Calculations on an ordered monolayer of the carboxylic acid C11H5F17O2 (R-COOH → RCOO* + H*, R = 1H,1H,2H,2H-perfluorodecyl, H* on a surface anion) on bare (1-102)-oriented α-Al2O3 substrate (surface density 2.74 molecules per nm², 2 in each cell) with rev-vdW-DF2 (remark: this kind of calculation missed its lab check; such tilts were far too large) yield an average cant angle of the tails, measured from the surface normal of 49 degrees.

With rev-vdW-DF2, we obtain for an ordered monolayer of the thiol C11H24S (R-SH → RS* + H*, R = undecyl, H* on a surface anion) on bare wurtzite ZnO(10-10) (surface density 3.98 molecules per nm², 2 in each cell) (remark: this kind of calculation missed its lab check; such tilts were far too large) an average cant angle of the tails, measured from the surface normal of 46 degrees.